First-principles data

1. CrRaS2 in P4/nmm, no. 129, As atom occupying a S lattice site (6-fold site), 1 out of 16: HSE12s net spin magnetization integrated over the cell 31 μ_B, maximum atom-resolved spin moment 3.503 μ_B
2. CuAlSeTe in Cc, (010) surface, 12.2 Å film: HSE06 hybrid DFT electron affinity (EA) 3.69 eV
3. F6KP in R-3, no. 148, (11-20) surface, thickness t = 3.7 Å: HSE12s electron affinity (EA) 1.22 eV
4. CScY2 in C2/c, no. 15: PET-OMAD-S (machine-learned potential) enthalpy of formation -0.23 eV/atom
5. Nb4GeC2Sb in P-6m2, neutral C vacancy, 32-atom cell: r2SCAN meta-GGA mean radial displacement of the defect's first coordination shell (positive outward) -0.004 angstrom, largest displacement magnitude among host-lattice atoms 0.051 angstrom
6. As2Pd4Sc in P42/mnm, no. 136, Si atom occupying an As lattice site, 1 out of 8: HSE06 hybrid DFT electronic density of states near the Fermi level (within about 0.4 eV) 0.405 states/eV per atom
7. HgGeSe in Pmn21, (110) surface, 13.3 Å film: DFT-LDA electron affinity (EA) 4.72 eV
8. Ru6Sc5Zr in C2/m, no. 12, Ti atom occupying a Sc lattice site (site 3 of 3), 1 out of 10: r2SCAN+SOC (remark: doubtful: it includes the strain energy of another functional's geometry) energy of substitution -0.47 eV
9. AgGeInO4 in I-4, no. 82, (100) surface, thickness t = 13.5 Å: r2SCAN meta-GGA surface energy σ 0.85 J m-2
10. InAl4BAs6 in P3m1, Sn substituting for As (site 4 of 6), 1 in 24: HSE06 hybrid DFT (remark: doubtful: it includes the strain energy of another functional's geometry) energy of substitution 2.44 eV
11. EuP2Ru2 in I4/mmm, no. 139, Os atom occupying a Ru lattice site, 1 out of 10: HSE06 hybrid DFT electronic density of states near the Fermi level (within about 0.4 eV) 0.277 states/eV per atom, spin polarisation near the Fermi level 18.38 %, net spin magnetization integrated over the cell 34.87 μ_B, maximum atom-resolved spin moment 6.899 μ_B
12. Ag2AlCu4 in R3m, no. 160, (11-20) surface, thickness t = 5.5 Å: r2SCAN+D3(BJ)-ATM (remark: doubtful: it includes the strain energy of another functional's geometry) surface energy σ 1.47 J m-2
13. LiAgGa2S4 in I-4, Zn substituting for Ag, 1 in 4: SevenNet-l3i5+D3(BJ) (machine-learned potential) energy of substitution -0.64 eV
14. AlBaCuSi2 in I-4m2, no. 119, (100) surface, thickness t = 6.5 Å: optB86b-vdW (remark: doubtful: it includes the strain energy of another functional's geometry) surface energy σ 1.01 J m-2
15. Cu3GaPd4 in I4/mmm, no. 139: mTASK electronic density of states near the Fermi level (within about 0.4 eV) 0.245 states/eV per atom
16. Ni4Cu in I4/m: PBEsol+DMFT calculated bandgap energy 0.00 eV